* CoB (cobalt monoboride) (I4₁/amd), (110) face, 5.2 Å film: r²SCAN+rVV10 surface energy per unit area 2.68 J/m²
* Ti3W3Al2 (R32), (10-10) surface, 8.2 Å film: r²SCAN+SOC (remark: doubtful: it includes the strain energy of another functional's geometry) surface energy per unit area 2.38 J/m²
* (110)-oriented TiPt₂Cu surface (P4/mmm), 9.1 Å film: TM (remark: doubtful: it includes the strain energy of another functional's geometry) surface energy per unit area 1.84 J/m²
* (112̄0)-oriented Ta₄AuC₂As surface (P6̄m2), 8.1 Å film: DFT (r2SCAN) surface energy per unit area 2.49 J/m²